Calculated properties

r2SCAN run on BiSc(PO4)2 [P-3m1] finished: Pugh's ratio B/G = 2.73, longitudinal elastic wave velocity (vl) = 6.28 km s⁻¹, sound velocity vT (shear mode) = 3.11 km s⁻¹, Debye-averaged speed of sound = 3.49 km s⁻¹, Debye temp. = 442 K, lower limit of lattice thermal conductivity = 1.3 W/m·K
r2SCAN+rVV10 shifted to the HSE06 gap run on monoclinic C6H5NS4 [P2_1/c, monoclinic] finished: photon energy at which the direct absorption coefficient reaches 1 μm⁻¹ = 3.01 eV, computed absorption onset relative to the band gap = 0.04 eV, photon energy at which the direct absorption coefficient reaches 10 μm⁻¹ = 3.03 eV, direct absorption coefficient at 589 nm = 0.00 per μm, ideal solar conversion efficiency of a 0.5 micron thick PV cell without phonon-assisted absorption = 4.4 %
r2SCAN run on La2AlGe2 [C2/c] finished: Drude plasma energy ħΩ_p = 2.82 eV, vF,rms = 3.98 ×10⁵ m/s, interconnect figure of merit ρλ = 28.8 ×10⁻¹⁶ Ω m², min. plasma freq. = 1.85 eV, plasma frequency along the direction where it is highest = 3.65 eV, product of bulk resistivity and mean free path (ρ0λ) along the optimal axis = 19.2 ×10⁻¹⁶ Ω m²
r2SCAN run on monoclinic Cu3Si [C2/m, monoclinic] finished: absorption cross section per particle volume (C_abs/V) for a small sphere immersed in water, 400 to 700 nm = 15 μm²/μm³, absorption cross section per particle volume (C_abs/V) for a small sphere immersed in water, 700 to 1350 nm = 4.3 μm²/μm³